First-principles data

Q: What does DFT-r2SCAN give for ordered KBr0.75Cl0.25 (Imm2)?
A: The computed energy gap is 4.81 eV.

Q: What does GW (G₀W₀@PBE) give for NaLa2AgTe4 (P2/m)?
A: The computed min. direct gap is 1.851 eV.

Task: estimate the evGW0@PBEsol result for cubic In2O3 (+2.4% (001) biaxial strain, out-of-plane dimension fixed).
Answer: computed energy gap 1.42 eV
As measured, unstrained In2O3 (Ia-3) has a band gap of 2.62 eV (single crystal, indirect forbidden, optical absorption).

Task: estimate the DFT-HSE06 result for AuCa2NRh (P4/mmm).
Answer: mean density of states in a window of roughly ±0.2 eV centred on E_F 0.317 states/eV per atom, VRH shear modulus G 45.92 GPa, Hill-averaged Young's modulus 116.7 GPa, c11 129.5 GPa, c12 28.80 GPa and c13 46.08 GPa

Task: estimate the DFT-PBEsol result for CGa4O4 (I-4) (uniaxially strained by +0.5% along [110]).
Answer: lowest Γ-point phonon frequency excluding acoustic modes (imaginary reported as negative) 151.0 cm^-1, ⟨ε_∞⟩ 4.474 and n_∞ (orientational average) 2.115

Q: What does DFT-PBEsol give for NbO4Ti (I-4m2) (uniaxially strained by +1% along [001])?
A: The lattice constant a is 3.891 Å, the lattice constant c is 9.663 Å, the crystallographic density D_x is 4.649 g cm⁻³, the mean nearest-neighbour (NN) spacing is 1.986 Å, the min. Ti–1NN distance is 1.986 Å and the first-shell Ti bond distance (max.) is 2.015 Å.

Task: estimate the DFT-r2SCAN result for SrMn2Sn2 (I4/mmm).
Answer: formation enthalpy -0.42 eV per atom

Q: What does PBE0 give for SnPb2SSe2 (P-3m1)?
A: The computed energy gap is 0.96 eV.

Q: What does rSCAN give for Al3Zr (P4/mmm) (on the lattice of Mg3Zr)?
A: The computed energy gap is 0.00 eV.
As measured, unstrained Al3Zr (tetragonal, I4/mmm) has a band gap of 0 eV (a metal, no gap).

Task: estimate the vdW-DF-cx result for C3Hf2Ti (I4/mmm).
Answer: mean density of states in a window of roughly ±0.2 eV centred on E_F 0.140 states/eV per atom

Task: estimate the r²SCAN+rVV10 result for HfSnTe6Zr (P3m1) (remark: without LO-TO splitting).
Answer: highest-frequency Γ mode without LO–TO splitting 216 cm^-1

Q: What does DFT (LDA) give for BeZnSnPbAs4 (I-4) (remark: doubtful: it includes the strain energy of another functional's geometry)?
A: The energy relative to the composition-weighted average of BeZnSn2As4 and BeZnPb2As4 in their I-4 forms is -1.936 meV/atom.

Task: estimate the DFT-r2SCAN result for BaGa6 (P4/mmm).
Answer: formation enthalpy -0.29 eV per atom

Task: estimate the PET-OMat-S (machine-learned potential) result for Ge3Pb2S2Se3 (R3m) (0.5 GPa) (remark: without LO-TO splitting).
Answer: highest-frequency Γ mode without LO–TO splitting 236 cm^-1

Task: estimate the rev-vdW-DF2 result for Lu2MgN (P6_3/mmc).
Answer: mean density of states in a window of roughly ±0.2 eV centred on E_F 0.930 states/eV per atom

Task: estimate the DFT-PBEsol result for LaSiZn3 (Fmm2).
Answer: V/N 18.2 Å^3/atom

Q: What does B3LYP give for C3Ge2Zr (Imm2)?
A: The computed min. direct gap is 2.134 eV.

Q: What does SevenNet-l3i5 (machine-learned potential) give for MgAgSe2O6 (C2/m) (+1.2% uniaxial strain along [100]) (remark: without LO-TO splitting)?
A: The highest-frequency Γ mode without LO–TO splitting is 850 cm^-1.

Q: What does DFT-r2SCAN give for stannite Ag2S4SiZn?
A: The formation enthalpy is -0.60 eV per atom.

Task: estimate the r²SCAN+SOC result for Ca4RuN4 (P-1) (remark: doubtful: it includes the strain energy of another functional's geometry).
Answer: formation enthalpy -0.78 eV per atom

Task: estimate the DFT-PBEsol result for Cu3Rh2 (I4/mmm).
Answer: mean density of states in a window of roughly ±0.2 eV centred on E_F 1.269 states/eV per atom, electron spin polarization in an energy window around E_F -12.65 %, VRH shear modulus G 64.64 GPa, Hill-averaged Young's modulus 175.7 GPa, c11 285.8 GPa and c12 163.5 GPa

Q: What does MACE-MPA-0 (machine-learned potential) give for RuSiY2 (P4/mmm)?
A: The formation enthalpy is -0.43 eV per atom.

Task: estimate the DFT-PBEsol result for Br5SbSr4 (C2/m).
Answer: low-frequency dielectric constant 7.9

Q: What does DFT-HSE06 give for SnTi3 (Pm-3m) (+1.6% (001) biaxial strain, out-of-plane dimension fixed) (remark: without LO-TO splitting)?
A: The highest-frequency Γ mode without LO–TO splitting is 255 cm^-1.

Q: What does DFT-PBEsol give for Na2Rh (Fm-3m)?
A: The V/N is 25.2 Å^3/atom.

Q: What does DFT-HSE06 give for Pb5S2Se2Te (R3m)?
A: The computed energy gap is 0.85 eV.

Q: What does SCAN give for ILa2Ni2 (P-6m2)?
A: The V/N is 25.8 Å^3/atom.

Task: estimate the DFT (LDA) result for CGa2O (P-4m2).
Answer: V/N 11.9 Å^3/atom

Task: estimate the HISS result for AsGa2N (P3m1).
Answer: V/N 16.3 Å^3/atom

Q: What does DFT-r2SCAN give for NbRh3 (Pm-3m) (-2% biaxial strain in the (111) plane)?
A: The lattice constant a is 3.830 Å, the crystallographic density D_x is 11.88 g cm⁻³, the mean nearest-neighbour (NN) spacing is 2.679 Å, the min. Nb–1NN distance is 2.679 Å, the first-shell Nb bond distance (max.) is 2.736 Å and the strain perpendicular to the (111) plane is 1.104 %.
As measured, unstrained NbRh3 (L1_2, Pm-3m) has a = 3.865 Å.

Task: estimate the DFT-HSE06 result for Mn2OsSn (F-43m) (on the lattice of Mn2FeSn).
Answer: lowest Γ-point phonon frequency excluding acoustic modes (imaginary reported as negative) 103.7 cm^-1

Task: estimate the MACE-MPA-0 (machine-learned potential) result for Al2As3In3Sb2 (R3m) (+3% (10-10) biaxial strain).
Answer: lowest Γ-point phonon frequency excluding acoustic modes (imaginary reported as negative) 26.09 cm^-1